First-principles data

Task: estimate the r²SCAN result for Cd5PbS3Se3 [Cm].
Answer: lattice constant a 15.55 Å, lattice constant b 4.307 Å and lattice constant c 10.39 Å

Task: estimate the r²SCAN result for an Ag atom occupying a Rh lattice site (Ag(Rh)) in Rh3Ca2As [R-3m] (substituted fraction x = 1/12).
Answer: lattice constant a 5.539 Å, lattice constant c 12.06 Å, mean distance from the doped site to its 12 nearest neighbours 2.949 Å and change in volume per atom 1.562 %